Computed values

According to DFT-PBEsol, HfTiGe2Si2 in F222 has a cell volume per atom of 15.6 Å3/atom. At the DFT-PBEsol level, trigonal Al3P2As in No. 156 shows a cell volume per atom of 21.3 Å3/atom.